First-principles data

| formula | symmetry | system | theory | VBM depth below vacuum [eV] |
|---|---|---|---|---|
| (001)-oriented UPO4Cl surface | #63 | 3.5 Å thick film | PBEsol+U | 6.44 |